Calculated properties

formula, space group, system, functional, remark, result
AlRu, No. 221, "under a constant hydrostatic tension of 2 GPa, in tension along [100], other stresses relaxed, stress and strain counted from the hydrostatic state", r2SCAN, -, strain enthalpy (at 1% tensile strain) 0.9 meV/atom; strain enthalpy (at 2.5% tensile strain) 5.7 meV/atom; strain enthalpy (at 5% tensile strain) 22.1 meV/atom; strain enthalpy (at 7.5% tensile strain) 47.5 meV/atom; strain enthalpy (at 10% tensile strain) 80.8 meV/atom; strain enthalpy (at 12.5% tensile strain) 120.9 meV/atom
amorphous Al₂O₃ surface bearing 7.2 OH groups per nm², -, "reaction O-[C3H9Si]* + Hf(NMe2)4 → O-Hf(NMe2)3* + [C3H9Si]NMe2 (Hf(NMe2)4 = tetrakis(dimethylamido)hafnium) at a full inhibitor layer of (dimethylamino)trimethylsilane (bound by SiMe3(NMe2) + H* → SiC3H9* + C2H7N; 2.7 per nm²), less one molecule per cell,, 1.11 nm² cell, gas at 10 Pa", transition-state theory on rev-vdW-DF2//r2SCAN+rVV10, not checked against measurements; one patch of a glass that a learned potential made; the slab has a lower form; with estimated vibrations, log10 of the rate constant of the reaction from the adsorbed state in s⁻¹ (250 °C) -4.2
"Pd/1T-ZrS₂ monolayer with one upper-face S monovacancy (one Pd atom, no substrate)", -, -, r2SCAN+rVV10, this method missed its lab check, "binding energy (at its deepest site, against the free atom, positive if bound) 4.75 eV; energy relative to the free atom (at the transition state for passing through) -2.66 eV; energy relative to bulk Pd (at its deepest site) -0.31 eV; energy relative to bulk Pd (at the transition state for passing through) 1.78 eV; energy relative to an adatom on the pristine sheet (at its deepest site) -0.80 eV; energy relative to an adatom on the pristine sheet (at the transition state for passing through) 1.29 eV"
body-centered cubic Mg, -, -, TASK, not checked against measurements; the lattice has imaginary phonons at 295 K in one or more functionals, ballistic conductance per area (across the (001) plane) 0.635 ×10¹⁵ S/m²; ballistic conductance per area (across the (110) plane) 0.663 ×10¹⁵ S/m²; ballistic conductance per area (across the (111) plane) 0.672 ×10¹⁵ S/m²; ballistic conductance per area (mean over all planes) 0.664 ×10¹⁵ S/m²